Calculated properties

Compound  Space group  Method  Remark  Mixing energy relative to NaSr4B3N6 and NaPb4B3N6 in the Im-3m structure [meV atom⁻¹]
Pb3SrNaB3N6  No. 166  WC  doubtful: it includes the strain energy of another functional's geometry  -6.429